DFT results

DFT-PBEsol run on InBiS2 [C2/m], (010) surface, 5.6 Å film finished: theoretical Eg (direct) = 0.633 eV